First-principles data

DFT-r2SCAN gives W-on-Ga substitutional defect near the amorphous Al2O3/amorphous InGa3Zn2O8 heterointerface (distance from interface 1 into the amorphous InGa3Zn2O8: 6.4 Å) (remark: one site in one model; one charge is only metastable; the glass itself may hold the carrier; includes a wider rearrangement of the stack; an unsure charge correction) an Et − Ev (+3/+2), a-InGa3Zn2O8 of 1.91 eV.
HISS predicts that Zn on Hf's site near the interface of amorphous HfO2 on amorphous InGa3Zn2O8 (0.9 Å into the amorphous HfO2 from interface 2, at a site bonded to 6 O) (remark: one site in one model; a metastable level in HSE06; involves a charge at which the stack's own anions bond to each other; the same calculation in HSE06 missed its lab check) has an Et − Ev (0/-1), a-InGa3Zn2O8 of 2.71 eV.